First-principles data

DFT-r2SCAN predicts that the Co-Al compound CoAl5 (I4/mcm) has a density of states within about 0.4 eV of the Fermi level of 0.286 states/eV per atom. DFT-HSE06 predicts that the (100) face of Mn-Au-Zn compound MnAuZn2 (I-4m2) (t_film = 4.0 Å) has a magnetic moment of 1.18 μB/atom. DFT-HSE06 gives the (001) face of Y-Pt-In compound Y2Pt2In3 (C2/m) (t_film = 20.3 Å) a density of states within about 0.2 eV of the Fermi level of 0.514 states/eV per atom. DFT-r2SCAN gives Ag2Al (C2/c) a formation energy of -0.05 eV/atom.